Simulation summary

- Tm5Ge3C [P6_3/mcm]: r2SCAN absorptive part ε2 of the interband dielectric function averaged from 800 to 2500 nm 21
- Zr2Ti3Al [P-62c]: r2SCAN absorptive part ε2 of the interband dielectric function averaged from 800 to 2500 nm 36
- Hf2PdCu3Al2 [P-4m2]: r2SCAN absorptive part ε2 of the interband dielectric function averaged from 800 to 2500 nm 26
- Ti3WGa2 [P4/mmm]: r2SCAN absorptive part ε2 of the interband dielectric function averaged from 800 to 2500 nm 31
- SrCo2Ga2B [P4/mmm]: r2SCAN absorptive part ε2 of the interband dielectric function averaged from 800 to 2500 nm 24
- Ni2SnTe2 [P63/mmc]: r2SCAN+rVV10 absorptive part ε2 of the interband dielectric function averaged from 800 to 2500 nm 36
- Sc2Zr3Ru2 [C2/m]: r2SCAN absorptive part ε2 of the interband dielectric function averaged from 800 to 2500 nm 42
- CaAu9Bi2 [R-3m]: r2SCAN absorptive part ε2 of the interband dielectric function averaged from 800 to 2500 nm 42
- RuSn4 [I4/mmm]: r2SCAN absorptive part ε2 of the interband dielectric function averaged from 800 to 2500 nm 26
- ScPt6Al [P4/mmm]: r2SCAN absorptive part ε2 of the interband dielectric function averaged from 800 to 2500 nm 29
- Ti2Zn5Sn [Pbam]: r2SCAN absorptive part ε2 of the interband dielectric function averaged from 800 to 2500 nm 22
- Pd6Cu5Se [Immm]: r2SCAN absorptive part ε2 of the interband dielectric function averaged from 800 to 2500 nm 50
- Zr5ZnSb3 [P63/mcm]: r2SCAN absorptive part ε2 of the interband dielectric function averaged from 800 to 2500 nm 38
- HfTiSbAs [P-6m2]: r2SCAN absorptive part ε2 of the interband dielectric function averaged from 800 to 2500 nm 33
- Zr4AgAuC2 [Amm2]: r2SCAN absorptive part ε2 of the interband dielectric function averaged from 800 to 2500 nm 30
- Sc2RhB6 [Pbam]: r2SCAN absorptive part ε2 of the interband dielectric function averaged from 800 to 2500 nm 23